compound & symmetry & theory & result & observed \\
\hline
Zn3Ga2GeSe4S4 & P-4 & HSE & calculated electronic band gap 2.15 eV & - \\
calcite-type magnesium carbonate & - & HSE & calculated minimum direct energy gap 7.67 eV & - \\
calcium tungstate & No. 60 & r²SCAN & theoretical density 5.87 g/cc; energy relative to competing phases 26 meV atom⁻¹; cohesive energy per atom 6.42 eV atom⁻¹ & CaWO4 (scheelite, I41/a): density 6.1 g/cm³ (synthetic) \\
Ag2GeS3 & No. 14 & r²SCAN+rVV10 & theoretical density 4.74 g/cc; energy relative to competing phases 19 meV atom⁻¹; cohesive energy per atom 3.55 eV atom⁻¹ & Ag2GeS3 (orthorhombic, Cmc21): density 4.828 g/cm³ (calculated from lattice parameters, X-ray) \\